Calculated properties

Cs2NaAmF6 [Fm-3m] by r2SCAN → total magnetic moment per atom 0.60 μB per atom